[TPSS] KSbS₂ in R3̄m: me* = 0.25 m_e
[DFT (r2SCAN)] Rb₂SeCl₃I₃ in R3m, at a pressure of 2 GPa: theoretical lowest direct bandgap = 1.441 eV